r2SCAN+U predicts that Ca1 Mo2 O4 (Fd-3m) has a theoretical density of 5.15 g/cm³ and an energy above the convex hull of competing phases of 34 meV per atom.

r²SCAN gives Na2Zr7N10 (C2/m) a theoretical density of 5.35 g/cm³, an energy above the convex hull of competing phases of 75 meV per atom and a cohesion energy of 6.33 eV per atom.

r²SCAN gives Ge1 Si1 (P2_1) a theoretical density of 3.92 g/cm³, an energy above the convex hull of competing phases of 8 meV per atom and a cohesion energy of 4.26 eV per atom.

r2SCAN+rVV10 predicts that Al1 Co1 Hf1 Te3 (P-3m1) has a theoretical density of 6.77 g/cm³ and a cohesion energy of 4.37 eV per atom.

r²SCAN predicts that Ba1 O8 Pd6 (Fm-3m) has a theoretical density of 6.45 g/cm³, an energy above the convex hull of competing phases of 115 meV per atom, a cohesion energy of 4.12 eV per atom and a density of states at the Fermi energy of 0.39 per eV per atom.

r²SCAN gives Bi2 Ga1 Sb1 Zr2 (P-4m2) a theoretical density of 9.24 g/cm³, an energy above the convex hull of competing phases of 48 meV per atom, a cohesion energy of 4.05 eV per atom and a density of states at the Fermi energy of 0.36 per eV per atom.

r2SCAN+rVV10 gives Cs1 Cu1 Po3 Th1 (Cmcm) a theoretical density of 7.69 g/cm³, an energy above the convex hull of competing phases of 10 meV per atom and a cohesion energy of 4.01 eV per atom.

r2SCAN+rVV10 gives Bi3 F1 Ge3 H2 O2 Se9 Sr3 (C2/m) a theoretical density of 5.67 g/cm³ and a cohesion energy of 3.80 eV per atom.

r2SCAN+rVV10 gives SiNF (R3m) a theoretical density of 2.99 g/cm³, an energy above the convex hull of competing phases of 117 meV per atom and a cohesion energy of 5.61 eV per atom.

r²SCAN predicts that B1 O3 Ru1 (R-3c) has a theoretical density of 5.79 g/cm³, an energy above the convex hull of competing phases of 57 meV per atom and a cohesion energy of 5.95 eV per atom.

r²SCAN predicts that Hf2 In2 Ru3 (I4/mmm) has a theoretical density of 12.04 g/cm³, a cohesion energy of 5.72 eV per atom and a density of states at the Fermi energy of 0.103 per eV per atom.

r2SCAN+rVV10 predicts that (COS)(CO2)7 (R3) has a theoretical density of 1.73 g/cm³, an energy above the convex hull of competing phases of 32 meV per atom and a cohesion energy of 5.74 eV per atom.

r2SCAN+rVV10 gives As2 Ca1 O6 (P-31m) a theoretical density of 4.64 g/cm³, an energy above the convex hull of competing phases of -84 meV per atom and a cohesion energy of 4.83 eV per atom.

r2SCAN+rVV10 gives Cs2Mg2(NH2)Br5 (Amm2) a theoretical density of 3.92 g/cm³, an energy above the convex hull of competing phases of -2 meV per atom and a cohesion energy of 3.38 eV per atom.

r2SCAN+rVV10 gives Na2SnS3 (C2/m) a theoretical density of 3.48 g/cm³, an energy above the convex hull of competing phases of -58 meV per atom and a cohesion energy of 3.54 eV per atom. Experiment gives Na2SnS3 (α (low-temperature), monoclinic, C2/c) a density of 3.43 g/cm³ (calculated from X-ray cell).

r2SCAN+rVV10 gives AgSc(CO3)2 (R-3) a theoretical density of 4.03 g/cm³, an energy above the convex hull of competing phases of -63 meV per atom and a cohesion energy of 5.92 eV per atom.

r²SCAN gives Al1 Fe1 Os1 V1 (F-43m) a theoretical density of 10.72 g/cm³, an energy above the convex hull of competing phases of 29 meV per atom and a cohesion energy of 5.68 eV per atom.

r²SCAN gives Sc2Rh3Hg2 (I4/mmm) a theoretical density of 10.75 g/cm³, a cohesion energy of 4.21 eV per atom and a density of states at the Fermi energy of 0.325 per eV per atom.

r2SCAN+rVV10 gives H1 I1 Rb2 (R-3m) a theoretical density of 3.33 g/cm³, an energy above the convex hull of competing phases of 45 meV per atom and a cohesion energy of 2.31 eV per atom.

r2SCAN+rVV10 predicts that In1 Sb9 Sr11 (Iba2) has a theoretical density of 5.04 g/cm³, an energy above the convex hull of competing phases of -29 meV per atom and a cohesion energy of 3.57 eV per atom. Experimentally, it has a density of 5.086 g/cm³ (orthorhombic, 120 K, X-ray density).

r²SCAN predicts that B1 Co18 Ge17 (Imm2) has a theoretical density of 7.99 g/cm³, an energy above the convex hull of competing phases of 96 meV per atom, a cohesion energy of 4.37 eV per atom and a density of states at the Fermi energy of 0.31 per eV per atom.

r2SCAN+rVV10 gives CaCdS2 (R-3m) a theoretical density of 4.21 g/cm³, an energy above the convex hull of competing phases of 42 meV per atom and a cohesion energy of 4.01 eV per atom.

r²SCAN predicts that N2 Ti1 Zr1 (R-3m) has a theoretical density of 6.43 g/cm³, an energy above the convex hull of competing phases of 60 meV per atom, a cohesion energy of 6.88 eV per atom and a density of states at the Fermi energy of 0.39 per eV per atom.

r²SCAN gives Ca1 Hf6 Li18 Mg2 N24 Zr6 (C2/m) a theoretical density of 6.06 g/cm³, an energy above the convex hull of competing phases of 11 meV per atom and a cohesion energy of 5.29 eV per atom.